Calculated properties

| compound | space group | theory | minimum N–H interatomic distance [Å] | minimum H–C interatomic distance [Å] | nearest-neighbour C–C distance [Å] | minimum H–Cl interatomic distance [Å] | minimum Cd–Cl interatomic distance [Å] |
|---|---|---|---|---|---|---|---|
| C6H10CdCl4N2 | P21/c | r2SCAN+rVV10 | 1.04 | 1.08 | 1.39 | 2.14 | 2.55 |